Calculated properties

| formula | symmetry | system | method | remark | result |
|---|---|---|---|---|---|
| Al2B4N5P | R3 | sheet, 2 layers | DFT (LDA) | - | calculated band gap 1.04 eV |
| tetragonal InSb$_2$O$_4$Br | P4/mmm | selenium on the bromine site, sublattice concentration 1/4 | DFT-PBEsol | doubtful | net spin moment of the cell 0.260 μB; largest spin moment on one atom 0.129 μB |